First-principles data

Ru(0001) with 4.0 Cl per nm² on its terrace, etch step *RuO + *Cl → RuOCl(g) (the Ru is an adatom, and takes Cl from the terrace), 1.01 nm² cell | RPBE//r2SCAN+rVV10 (remark: not checked against measurements; a structure isn't fully relaxed) | ΔE_reaction (product adsorbed, most stable form found) -0.27 eV
wurtzite GaN [P63mc], Li on Ga's site next to interstitial Li, charge -1, Cs symmetry, local vibrational mode: the 2nd highest of 9 found about its light atoms, mainly a stretch of N-Li | DFT (r2SCAN) (remark: further local modes may be missing; may lie within the host's longitudinal optical band) | isotope shift of the harmonic wavenumber (⁶Li in place of ⁷Li at both of the defect's Li) 10.6 cm-1 | harmonic ¹⁴N → ¹⁵N isotope shift for an N atom 1.90 Å from the defect Li atom -12.2 cm⁻¹
a-InGaZnO4 at a low density of 5.53 g/cm³, O atom (neighbours Ga at 1.83 Å (which has 4 O), In at 2.07 Å (5 O), In at 2.27 Å (5 O); 2.6 Å from the defect) at interstitial H (charge -1; as H on metal; nearest metals In at 1.9 Å, In at 2.0 Å, In at 3.6 Å, In at 3.7 Å and In at 3.7 Å) | LAK on r2SCAN geometries (remark: such values missed their lab check; a learned potential made the glass; usually not the lowest form at this charge) | nuclear quadrupole coupling constant C_Q of ¹⁷O 3.34 MHz | quadrupolar asymmetry parameter η_Q 0.73
bare Cu(111) slab, Al atom (bonded to 3 C, and to 3 Cu of the surface) of intact adsorbed AlMe3, θ = 1.14 nm⁻² | PBEsol ΔSCF on r2SCAN+rVV10 geometries (remark: not checked against measurements) | core-level Al 2p3/2 binding-energy shift (relative to Al bonded to 3 C in gaseous AlMe3, after adding the adsorbate-free surface's work function) -2.12 eV
a 3-atom Mn cluster on bare monoclinic HfO2(-111), lowest form found, unreacted with the surface | r2SCAN+rVV10 (remark: this method missed its lab check; rests on an intact structure that is metastable against reacting with the surface) | island binding energy per atom with respect to well-separated adatoms (> 0 if bound) 0.42 eV | E_(N−1) + E_1 − E_N (adsorbed clusters and isolated adatom) 0.66 eV
Li and Ta co-doped wurtzite AlN (4.17% and 4.17% of cation sites, respectively), cell and ions relaxed to zero stress, single Al44Li2Ta2N48 SQS cell | r2SCAN+rVV10 | average Z*_Born(N) for directions perpendicular to c -2.54 e | mean BEC of N along c -2.73 e
bare α-Al2O3(0001), Zr atom (in C6H18N3Zr; bonded to 3 N, and to 3 O of the surface) of reacted ZrCp(NMe2)3 (split into C6H18N3Zr (on Al and O) and C5H5 (on Al)), coverage 0.73 per nm² | r2SCAN ΔSCF on r2SCAN+rVV10 geometries (remark: its lab check passed, but had no case like this; its calibration, in a metal, may not carry over; other products may be lower; less sure, as electrons probably drifted into a level that the hole pulls down; less sure for a transition metal in a compound) | Zr 3d5/2 core-electron binding energy (CEBE) from the adsorbate-free substrate's vacuum level on a scale anchored to one measured line 186.77 eV
the gas-phase ion-pair formation e⁻ + Si(O)H → SiO⁺ + H⁻ + e⁻ | B2GP-PLYP-D3(BJ)//ωB97X-D3(BJ) (remark: not checked against measurements) | E_th (thermochemical, 0 K) 12.01 eV
(O2)_i in a-InZnO (In:Zn = 1:1), charge -1, as a superoxide ion, with O bonded to Zn at 1.99 Å, Zn at 2.09 Å, and O bonded to Zn at 2.32 Å, In at 2.41 Å | DFT (r2SCAN) (remark: a learned potential made the glass) | O–O bond length 1.349 Å | highest harmonic vibrational frequency of the defect atoms (host fixed) 1065 cm⁻¹ | mean QTAIM charge of those O atoms -0.45 e
O incorporated interstitially just under the mixed Al–Rh termination of RhAl(110), most favorable subsurface site in the 2.15–4.3 Å depth range for the most weakly adsorbed atom at a coverage of 10.6 O atoms per nm² (8 per supercell), the rest left on the surface | rev-vdW-DF2 (remark: the layer reconstructs the surface, and other reconstructions may be lower; a whole plane shifted sideways, so it may depend on the slab's size) | O vib. freq. (fixed host, min. of 3 modes) 313 cm⁻¹ | middle of the three vibrational frequencies of O (host atoms fixed) 504 cm⁻¹ | highest of three vibrational eigenfrequencies with only the O atom free to move 581 cm⁻¹
amorphous SiO2 with 4.1 OH per nm², C atom (in C3H7Cl2Si; bonded to 2 H and 2 C) of the adsorbed product of the step O-H* + Si(nPr)Cl3 → O-Si(nPr)Cl2* + HCl, coverage 0.69 per nm² | PBEsol ΔSCF on r2SCAN+rVV10 geometries (remark: its lab check passed, but had no case like this; one small patch, and a learned potential made the glass; the surface is metastable, as it has a lower form; the product may have lower forms) | C 1s core-electron binding energy (CEBE) from the adsorbate-free substrate's vacuum level on a scale anchored to one measured line 290.48 eV
gaseous SiClBrI2⁺, doublet, rearranged, cation of: bromochlorodiiodosilane | ωB97X-D3(BJ) | Hirshfeld atomic spin population of bromine 0.00 | Hirshfeld atomic spin population of each I 0.50
individual Au atom on the (110) surface of Ta, unreacted adsorbed state | RPBE (remark: the same calculation in r2SCAN+rVV10 missed its lab check) | adsorption energy relative to the isolated gas-phase atom (positive = exothermic) 3.68 eV
cuprite (Cu2O), Cu vacancy, charge -1, atom: O with 3 Cu at 1.81 to 1.82 Å, 1.6 Å from the defect | r2SCAN ΔSCF (remark: such values missed their lab check) | O 1s XPS chemical shift relative to the defect-free host -1.81 eV | initial-state term of ΔE_B(O 1s) (defective minus perfect crystal) -1.61 eV | core-hole screening component of the oxygen 1s XPS chemical shift vs. the defect-free crystal -0.20 eV
Si [Fd-3m], Ga on Si's site at the coherent twin boundary on (111), charge 0, with its carrier, as in a heavily doped crystal | r2SCAN (VASP) (remark: not checked against measurements) | E_seg at the site nearest the fault plane, negative for binding -0.061 eV
clean TiN(100), reaction C2H5O* + H2O → EtOH + OH* at a full inhibitor layer of ethanol (bound by EtOH → C2H5O* + ½ H2; 6.7 per nm²), cell footprint 1.78 nm² | RPBE//r2SCAN+rVV10 (remark: r2SCAN+rVV10 missed its lab check on layers' densities and losses; the reference surface relaxed to a lower form) | transition-state energy relative to the adsorbed state 0.19 eV | transition-state level, with the zero of energy at the separated reactants 0.06 eV | reaction energy with the products still adsorbed, referenced to the separated reactants 0.04 eV | overall reaction energy, separated reactants to separated products -0.32 eV | desorption energy of the gaseous by-product -0.37 eV